First-principles data

Measurements on HfS2 (P-3m1) find a = 3.64 Å (hexagonal) and a density of 6 g/cm³ (hexagonal). 1T-HfS2 in P-3m1 was studied in HSE06+D3, where its lattice constant a equals 3.616 Å, its lattice constant c equals 6.023 Å, its density equals 5.907 g/cm³, its mean distance to the nearest neighbour equals 2.532 Å, its shortest distance from S to its first shell of neighbours equals 2.532 Å and its longest distance from S to its first shell of neighbours equals 2.532 Å.
Within TPSS, cubic Mg2Se4Sn in Fd-3m is found to have a computed band gap of 0.00 eV.
Within GGA-PBEsol, a nanosheet of arsenic selenide (As2Se3) (+1.2% biaxial strain in its plane) is found to have an energy relative to the unstrained cell of 1.263 meV/atom and a mean in-plane stress, positive in tension of 0.633 N/m.
Within r2SCAN+D3(BJ), triclinic C16H4F6P2Se2 in P-1 is found to have a volume of 12.7 Å³/atom.